1. green phase BaY2CuO5: PBE0 ε∞ 4.15